## unfunctionalized Cu2O(111), ordered monolayer of the thiol C6H6S (R-SH → RS* + H*, R = phenyl, H* on a surface anion), 3.23 molecules per square nanometre, with 1 in the computational cell
rev-vdW-DF2 results
remark: a non-stoichiometric surface may be more stable; includes a rearrangement of the surface
mean number of adsorbate–substrate bonds: 2 per molecule
average adsorbate–substrate bond length d(S–Cu): 2.19 Å

## α-cristobalite SiO2(101) with 4.9 single silanols per nm², ordered monolayer of the aminosilane C10H12F5NSi (O-H* + R-SiMe2(NMe2) → O-SiMe2R* + HNMe2, R = pentafluorophenyl), 2.45 molecules per nm², 2 per cell
rev-vdW-DF2 results
mean number of adsorbate–substrate bonds: 1 per molecule
average adsorbate–substrate bond length d(Si–O): 1.67 Å

## bare Cu(111), ordered monolayer of the sulfonic acid C6H6O3S (R-SO3H → RSO3* + ½ H2, R = phenyl), 5.21 molecules per nm², 2 per cell
rev-vdW-DF2 results
mean number of adsorbate–substrate bonds: 2.5 per molecule
average adsorbate–substrate bond length d(O–Cu): 2.06 Å